First-principles data

- α-PbO (P4/nmm): diffusion Monte Carlo on cohesion (with LDA's fixed nodes) cohesive energy by diffusion Monte Carlo 4.09 eV per atom [experiment: cohesive energy = 3.4214 eV per atom (red, 0 K)]
- chalcopyrite BeSiN₂ (I-42d): diffusion Monte Carlo on cohesion (with LDA's fixed nodes) cohesive energy by diffusion Monte Carlo 5.87 eV per atom
- B4C (Cm): diffusion Monte Carlo on cohesion (with LDA's fixed nodes) cohesive energy by diffusion Monte Carlo 6.51 eV per atom [experiment: B4C (R-3m): cohesive energy = 3020 kJ/mol]
- tetragonal SbPO₄ (P4/nmm): diffusion Monte Carlo on cohesion (with LDA's fixed nodes) cohesive energy by diffusion Monte Carlo 4.76 eV per atom
- hexagonal Be₃P₂ (P6₃/mmc): diffusion Monte Carlo on cohesion (with LDA's fixed nodes) cohesive energy by diffusion Monte Carlo 3.59 eV per atom
- MgAl₂O₄ spinel: diffusion Monte Carlo on cohesion (with LDA's fixed nodes) cohesive energy by diffusion Monte Carlo 6.09 eV per atom [experiment: cohesive energy = 6.101 eV per atom]
- trigonal AlSiTe₃ (P-31m): diffusion Monte Carlo on cohesion (with LDA's fixed nodes) cohesive energy by diffusion Monte Carlo 3.46 eV per atom
- triclinic Mg₂TiNbO₅N (P1): diffusion Monte Carlo on cohesion (with LDA's fixed nodes) cohesive energy by diffusion Monte Carlo 5.95 eV per atom
- rhombohedral LiAsF₆ (R-3): diffusion Monte Carlo on cohesion (with LDA's fixed nodes) cohesive energy by diffusion Monte Carlo 3.88 eV per atom
- SrY2S4 (C2/m): diffusion Monte Carlo on cohesion (with LDA's fixed nodes) cohesive energy by diffusion Monte Carlo 5.70 eV per atom
- Ba3SiSe5 (I4/mcm): diffusion Monte Carlo on cohesion (with LDA's fixed nodes) cohesive energy by diffusion Monte Carlo 4.42 eV per atom
- orthorhombic CsSrI₃ (Cmcm): diffusion Monte Carlo on cohesion (with LDA's fixed nodes) cohesive energy by diffusion Monte Carlo 3.36 eV per atom
- BaCa2P2 (P-3m1): diffusion Monte Carlo on cohesion (with LDA's fixed nodes) cohesive energy by diffusion Monte Carlo 3.82 eV per atom
- monoclinic Br₃F₅ (Cm): diffusion Monte Carlo on cohesion (with LDA's fixed nodes) cohesive energy by diffusion Monte Carlo 1.65 eV per atom
- tetragonal SrHI (P4/nmm): diffusion Monte Carlo on cohesion (with LDA's fixed nodes) cohesive energy by diffusion Monte Carlo 3.21 eV per atom
- Mg3Te2Se (Cc): diffusion Monte Carlo on cohesion (with LDA's fixed nodes) cohesive energy by diffusion Monte Carlo 3.27 eV per atom
- cubic SiF₄ (I-43m): diffusion Monte Carlo on cohesion (with LDA's fixed nodes) cohesive energy by diffusion Monte Carlo 5.09 eV per atom
- Be4SiN4 (Pmma): diffusion Monte Carlo on cohesion (with LDA's fixed nodes) cohesive energy by diffusion Monte Carlo 5.42 eV per atom
- tetragonal Ba₂Ca₂Sb₂O (I4/mmm): diffusion Monte Carlo on cohesion (with LDA's fixed nodes) cohesive energy by diffusion Monte Carlo 3.99 eV per atom
- rhombohedral SrAl₂Sb₂O₇ (R32): diffusion Monte Carlo on cohesion (with LDA's fixed nodes) cohesive energy by diffusion Monte Carlo 5.38 eV per atom
- calcite-type AlBO₃: diffusion Monte Carlo on cohesion (with LDA's fixed nodes) cohesive energy by diffusion Monte Carlo 6.58 eV per atom
- trigonal Ca₁₀(PO₄)₆S (P-3): diffusion Monte Carlo on cohesion (with LDA's fixed nodes) cohesive energy by diffusion Monte Carlo 5.74 eV per atom
- hexagonal Be₄AlC₂N (P6₃mc): diffusion Monte Carlo on cohesion (with LDA's fixed nodes) cohesive energy by diffusion Monte Carlo 5.17 eV per atom
- rhombohedral Y₂(CN₂)₃ (R-3c): diffusion Monte Carlo on cohesion (with LDA's fixed nodes) cohesive energy by diffusion Monte Carlo 6.38 eV per atom